DFT results

We ran RPBE//rev-vdW-DF2 on Al(CH₃)₃* → Al(CH₃)₂* + CH₃* on the Al/Co-terminated CoAl(110) surface with 14.3 preadsorbed Al atoms/nm² (A = 0.91 nm²) (remark: an adsorbed state may be short-lived; no saddle, as the path falls straight to the products; DFT didn't follow the whole path; the top lies below the separated reactants or products) and found that its highest energy on the proposed pathway, referenced to products adsorbed on separate slabs is 0.34 eV.
When SiH₂I₂* → SiH₂I* + I* on Si-terminated CoSi₂(111) with 4.0 Cp nm⁻² preadsorbed (A = 1.49 nm²) is calculated with r2SCAN+rVV10//rev-vdW-DF2 (remark: the same calculation in rev-vdW-DF2 missed its lab check on clean surfaces' barriers; the layer rearranges into a higher form than its reference, and a lower one may exist; the layer has a lower arrangement that the search missed; a lower path may have been missed; no saddle, and the path may rise further), the highest energy on the proposed pathway, referenced to products adsorbed on separate slabs is 1.49 eV.
We ran r2SCAN+rVV10//rev-vdW-DF2 on the reaction Si2H6* → 2 SiH3* on Ni/Si-terminated NiSi(111) precovered with 1.9 Me-amd per nm² (1.54 nm² cell, Me-amd: N,N'-dimethylacetamidinate) (remark: the same calculation in rev-vdW-DF2 missed its lab check on clean surfaces' barriers; the layer rearranges into a higher form than its reference, and a lower one may exist; the search may have missed a lower arrangement of the layer; the barrier may be far too high, as the top wasn't joined to the reactant; getting through the layer probably has a higher barrier; no saddle, as the path falls straight to the products) and found that its highest energy on the proposed pathway, referenced to products adsorbed on separate slabs is 1.20 eV.
When the elementary step O₃* → O₂* + O* on CH₂CHCH₂-covered Ir(211) with 1.8 preadsorbed CH₂CHCH₂ per nm² (A = 1.09 nm²) is calculated with optB88-vdW//rev-vdW-DF2 (remark: the same calculation in rev-vdW-DF2 missed its lab check on clean surfaces' barriers; no saddle, as the path falls straight to the products; the top lies below the separated reactants or products), the highest energy on the proposed pathway, referenced to products adsorbed on separate slabs is 2.86 eV and the maximum energy along the proposed reaction path, relative to the gas-phase reactant is -3.70 eV.
When the reaction O3* → O2* + O* on Rh(111) precovered with 1.3 (Cp) per nm² (1.57 nm² cell) is calculated with rev-vdW-DF2 (remark: this method missed its lab check on clean surfaces' barriers; no saddle, as the path falls straight to the products; a reactant or product has no intact minimum), the highest energy on the proposed pathway, referenced to products adsorbed on separate slabs is 2.22 eV and the maximum energy along the proposed reaction path, relative to the gas-phase reactant is -3.14 eV.
When the reaction Si2H6* → SiH3SiH2* + H* on Si-terminated Mo3Si(110) precovered with 8.9 Cl per nm² (1.35 nm² cell) is calculated with RPBE//rev-vdW-DF2 (remark: the layer rearranges into a higher form than its reference, and a lower one may exist; no saddle, and the path may rise further), the highest energy on the proposed pathway, referenced to products adsorbed on separate slabs is 0.56 eV and the maximum energy along the proposed reaction path, relative to the gas-phase reactant is 2.24 eV.
When MoCl₅* → MoCl₄* + Cl* on Mo(321) with 7.2 × 10¹⁴ Cl atoms/cm² present beforehand (A = 1.11 nm²) is calculated with RPBE//rev-vdW-DF2 (remark: the layer rearranges into a higher form than its reference, and a lower one may exist; an adsorbed state may be short-lived; it may split as it lands; the barrier may be too high, as the path starts above the reactants' lowest state; no saddle was found on the path), the highest energy on the proposed pathway, referenced to products adsorbed on separate slabs is 1.96 eV.
We ran RPBE//rev-vdW-DF2 on the reaction Si2H6* → SiH3SiH2* + H* on Co/Si-terminated CoSi(100) precovered with 3.4 CO per nm² (1.17 nm² cell) (remark: no saddle was found on the path) and found that its highest energy on the proposed pathway, referenced to products adsorbed on separate slabs is 0.47 eV and its maximum energy along the proposed reaction path, relative to the gas-phase reactant is -1.24 eV.